At the HSE06 level, Ir_Al in wurtzite aluminium nitride (charge 0, spin 1, about C3v symmetry, nucleus: N with 3 Al at 1.90 Å and 1 Ir at 2.06 Å, 2.06 Å from the atom with the most spin) shows a principal component of A(¹⁴N) with the smallest absolute value of 0.19 MHz, a ¹⁴N HFC principal value A_ii (second largest in magnitude) of 0.19 MHz, a largest-magnitude principal value of the ¹⁴N hyperfine tensor of -2.26 MHz and a core polarisation term of the ¹⁴N isotropic HFCC of -0.26 MHz.